Ag5Cu3 (Cm), neutral Ag vacancy (site 2 of 4), 32-atom cell
functional: DFT (PBEsol)
density of states within about 0.4 eV of the Fermi level: 0.288 states/eV per atom